Calculated properties

[MACE-MPA-0 (machine-learned potential)] γ′-NbCo3(111) surface, thickness t = 4.1 Å: surface energy = 2.18 J m⁻²